We ran B3LYP-D4/C-PCM with no outer waters on aqueous [Cu(H2PO4)3(H2O)2]⁻ (square pyramidal, doublet, ligand bound by 3 phosphoryl O, protonated at phosphoryl O ×6; ligand, in any protonation state: phosphate) and found that its shortest bond length from Cu to the ligand's phosphoryl O is 1.952 Å, its longest bond length from Cu to the ligand's phosphoryl O is 2.253 Å, its shortest bond length from Cu to water is 2.016 Å and its longest bond length from Cu to water is 2.047 Å.